DFT results

Calculations on V_N-Hf_Al in wurtzite AlN (P6_3mc, #186) (charge +1, spin 1/2, about Cs symmetry, nucleus: N with 4 Al at 1.88 to 1.91 Å, 3.57 Å from the atom with the most spin, mean of 2 alike) with DD-PBE0 on HSE06 geometries yield an isotropic ¹⁴N hfcc of 5.72 MHz, a ¹⁴N dipolar HFCC A_dip (A∥ = A_iso + 2A_dip) of 0.76 MHz, a CQ(¹⁴N) of 0.46 MHz and a Voronoi spin population of the atom of 0.015 electrons.